Simulation summary

## ThNi2(10-10) [P6/mmm] on a TiTe2(0001) [P-3m1] substrate
r2SCAN+rVV10 results
work of separation W_sep: 2.12 J m-2
shortest interfacial contact distance: 2.41 Å
work function difference (ThNi2 minus TiTe2): -0.57 eV

## ScS(100) [Fm-3m] on a MgO(100) [Fm-3m] substrate
r2SCAN+rVV10 results
remark: this method failed a lab check: work of separation
work of separation W_sep: 0.50 J m-2

## Mo3Si(110) [Pm-3n] on a P2O5(100) [Pnma] substrate
r2SCAN+rVV10 results
shortest interfacial contact distance: 2.14 Å
interface dipole (ID): -2.81 eV

## film of a-Al0.6Zr0.4O1.46N0.16 on InAs
r2SCAN results
remark: a learned potential made the glass; this method failed its lab check
density ρ of the insulating film: 4.093 g/cc
optical dielectric constant of the insulator: 3.715